1. WMoSiGe3 (Amm2): r2SCAN density of states N(E) averaged over approximately E_F ± 0.2 eV 0.130 states/eV per atom, Drude ħω_p (rms average over x, y and z) 2.329 eV, ρ × λ (directional average) 54.49 10⁻¹⁶ Ω m²
2. cesium indium oxide CsInO2 (R-3m): r2SCAN (remark: without LO-TO splitting) maximum zone-center phonon frequency (no LO-TO splitting) 461 1/cm